Simulation summary

formula	method	remark	result
Fm-3m Cs2ZrCl6(110) on I-42d CuGaS2(110)	r2SCAN+rVV10	-	W_sep 0.284 J/m2; shortest nearest-neighbor distance across the interface 2.49 Å; interfacial dipole -0.983 eV
Fm-3m HfO2(110) on Pmc21 AlGaN2(100) [wurtzite (11-20)], fit 2	r2SCAN+rVV10	-	W_sep 2.16 J/m2; shortest nearest-neighbor distance across the interface 1.78 Å; interfacial dipole -1.62 eV
TiIr3(111) (Pm-3m) on top of MgPSe3(0001) (R-3)	r2SCAN+rVV10	this method failed a lab check: work of separation	W_sep 1.71 J/m2
Pmc21 AlGaN2(100) [wurtzite (11-20)] on R-3m KLaO2(10-14)	r2SCAN+rVV10	-	W_sep 2.06 J/m2; shortest nearest-neighbor distance across the interface 1.90 Å; interfacial dipole 4.29 eV
Cu3Au(100) (Pm-3m) on top of tungsten trioxide (001) (P4/nmm)	r2SCAN+rVV10	this method failed a lab check: work of separation	W_sep 1.13 J/m2
P63/mmc Sc2O2S(0001) on P42/mnm TiO2(100)	r2SCAN+rVV10	-	W_sep 0.991 J/m2; shortest nearest-neighbor distance across the interface 1.85 Å; interfacial dipole -1.24 eV
Pnma SrZnO2(001) on Pnnm FeP2(001)	r2SCAN+rVV10	-	W_sep 1.68 J/m2; shortest nearest-neighbor distance across the interface 1.89 Å; interfacial dipole -0.993 eV
praseodymium oxysulfide (0001) (P-3m1) on top of molybdenum diselenide (0001) (P63/mmc)	r2SCAN+rVV10	-	W_sep 0.357 J/m2; shortest nearest-neighbor distance across the interface 3.11 Å; interfacial dipole -0.00199 eV
silver aluminum sulfide (101) (I-42d) on top of HfGeTe4(010) (Cmc21)	r2SCAN+rVV10	-	W_sep 0.212 J/m2; shortest nearest-neighbor distance across the interface 2.81 Å; interfacial dipole 0.601 eV
Rb2PtS2(001) (Immm) on top of potassium fluoride (100) (Fm-3m)	r2SCAN+rVV10	-	W_sep 0.421 J/m2; shortest nearest-neighbor distance across the interface 2.85 Å; interfacial dipole -1.16 eV
zirconia(110) (Fm-3m) on top of manganese sulfide (100) (Fm-3m)	r2SCAN+rVV10	-	W_sep 1.54 J/m2; shortest nearest-neighbor distance across the interface 2.13 Å; interfacial dipole -1.35 eV
molybdenum ditelluride (0001) (P63/mmc) on top of potassium azide (100) (I4/mcm)	r2SCAN+rVV10	-	W_sep 0.261 J/m2; shortest nearest-neighbor distance across the interface 3.49 Å; interfacial dipole 0.00266 eV
nickel diantimonide (110) (Pnnm) on top of molybdenum mononitride (10-10) (P63mc)	r2SCAN+rVV10	-	W_sep 2.21 J/m2; shortest nearest-neighbor distance across the interface 1.94 Å; work function of NiSb2 minus that of MoN 0.330 eV
palladium diselenide (001) (Pbca) on top of germanium(110) (Fd-3m), coincidence cell 2	r2SCAN+rVV10	-	W_sep 0.698 J/m2; shortest nearest-neighbor distance across the interface 2.53 Å; interfacial dipole 0.194 eV
indium(101) (I4/mmm) on top of MgCu2(111) (Fd-3m)	r2SCAN+rVV10	-	W_sep 2.07 J/m2; shortest nearest-neighbor distance across the interface 2.54 Å; work function of In minus that of MgCu2 -0.493 eV
copper disulfide (100) (Pa-3) on top of titanium trialuminide (001) (I4/mmm)	r2SCAN+rVV10	-	W_sep 3.08 J/m2; shortest nearest-neighbor distance across the interface 2.26 Å; work function of CuS2 minus that of TiAl3 0.965 eV
tin(100) (I41/amd) on top of chromium dioxide (110) (P42/mnm)	r2SCAN+rVV10	-	W_sep 1.96 J/m2; shortest nearest-neighbor distance across the interface 2.13 Å; work function of Sn minus that of CrO2 -2.05 eV
Fd-3m Ge(100) on Pm-3m Mg3NF3(100)	r2SCAN+rVV10	-	W_sep 1.40 J/m2; shortest nearest-neighbor distance across the interface 2.18 Å; interfacial dipole 2.23 eV
gallium selenide (0001) (P-6m2) on top of strontium titanate (100) (Pm-3m)	r2SCAN+rVV10	-	W_sep 0.330 J/m2; shortest nearest-neighbor distance across the interface 3.16 Å; interfacial dipole -0.135 eV
interface between chromium(110) and calcium fluoride (110)	r2SCAN+rVV10	this method failed a lab check: a work of adhesion's change between two substrates	W_sep 0.720 J/m2; metal–substrate work of adhesion Wa (not exceeding 2σ_metal) 0.725 J/m2; Young–Dupré contact angle 140 degrees
Fm-3m SrS(100) on F-43m NbRuSb(110), fit 2	r2SCAN+rVV10	-	W_sep 0.922 J/m2; shortest nearest-neighbor distance across the interface 2.66 Å; interfacial dipole -1.52 eV
cadmium sulfide (100) (F-43m) on top of barium titanate (100) (Amm2), coincidence cell 3	r2SCAN+rVV10	-	W_sep 1.07 J/m2; shortest nearest-neighbor distance across the interface 2.31 Å; interfacial dipole -0.0557 eV
zirconium disilicide (001) (Cmcm) on top of molybdenum dioxide (101) (P42/mnm)	r2SCAN+rVV10	-	W_sep 2.22 J/m2; shortest nearest-neighbor distance across the interface 1.67 Å
ditantalum boride (101) (I4/mcm) on top of niobium arsenide (103) (I41md)	r2SCAN+rVV10	-	W_sep 3.35 J/m2; shortest nearest-neighbor distance across the interface 2.23 Å; work function of Ta2B minus that of NbAs -1.27 eV